First-principles data

germanium (Ge), B–S defect pair (BGe–SGe), most stable configuration of each charge state | hybrid DFT (HSE06) | relaxation volume ΔV_rel of the 0 charge state: -19.2 Å^3 | minimum dE_f/dε over defect orientations for biaxial tensile strain in the (001) plane, charge state 0: 83 meV/% | largest (most positive or least negative) strain derivative of the formation energy among defect orientations, (001) biaxial tension, q = 0: 128 meV/% | dE_f/dε for uniaxial stress ∥ [110] (ε > 0 in tension, q = 0, min. over orientations): -5 meV/% | maximum ∂E_form/∂ε over orientations, uniaxial tension along [110] with lateral relaxation, charge state 0: 88 meV/%
α-aluminum(III) oxide, Ag replacing Al (AgAl), charge 0, spin 1, about C3 symmetry, nucleus: Al with 6 O at 1.85 to 1.97 Å, 2.84 Å from the atom with the most spin, mean of 3 alike | DD-PBE0 on HSE06 geometries | ²⁷Al nuclear quadrupole coupling constant (NQCC): -1.93 MHz | integrated spin magnetization in the atom's Voronoi volume: -0.004 electrons